DFT results

- F-43m AlSb(110) on P4/nmm BaHBr(001): r2SCAN+rVV10 with HSE06 band edges VBM of the film relative to the substrate 1.13 eV, CBM of the film relative to the substrate -1.40 eV
- rhombohedral Al₂O₃(0001)/rhombohedral RbNdS₂(101̄4) interface, fit 2: r2SCAN+rVV10 work of separation per unit area 1.46 J/m², shortest interfacial contact distance 2.20 Å, dipole potential step across the interface -0.354 eV
- full-Heusler Co₂FeAl(100)/tetragonal SnF₄(001) interface: r2SCAN+rVV10 shortest interfacial contact distance 1.79 Å, dipole potential step across the interface -3.00 eV
- orthorhombic SrCO₃(101)/orthorhombic BiVO₄(010) interface: r2SCAN+rVV10 work of separation per unit area 0.648 J/m², shortest interfacial contact distance 2.40 Å, dipole potential step across the interface -0.933 eV
- cubic TaC(100)/cubic SrSe(100) interface: r2SCAN+rVV10 shortest interfacial contact distance 3.03 Å, dipole potential step across the interface 0.989 eV
- cubic Cu₃TaSe₄(110)/cubic ZnGa₂O₄(110): r2SCAN+rVV10 with HSE06 band edges VBM of the film relative to the substrate 3.14 eV, CBM of the film relative to the substrate 1.11 eV
- cubic ZnS(110)/cubic BaO(100) interface: r2SCAN+rVV10 work of separation per unit area 0.584 J/m², shortest interfacial contact distance 1.91 Å, dipole potential step across the interface 1.99 eV
- Hf4Os3Zn [P4/mmm]: r2SCAN meta-GGA formation energy from the elements -0.65 eV per atom
- rutile-type IrO₂(101)/hexagonal Be(101̄0) interface, fit 2: r2SCAN+rVV10 work of separation per unit area 3.81 J/m², shortest interfacial contact distance 1.51 Å, Φ(film) − Φ(substrate) 0.828 eV
- Zn4In2O7 [P63/mmc]: HSE06 hybrid DFT computed minimum direct band gap 2.27 eV
- tetragonal BAsO₄(100)/tetragonal BaAl₂Te₄(100): r2SCAN+rVV10 with HSE06 band edges VBM of the film relative to the substrate -5.69 eV, CBM of the film relative to the substrate -0.957 eV
- orthorhombic CaTiO₃(001)/cubic CdTe(110) interface: r2SCAN+rVV10 work of separation per unit area 0.464 J/m², shortest interfacial contact distance 2.21 Å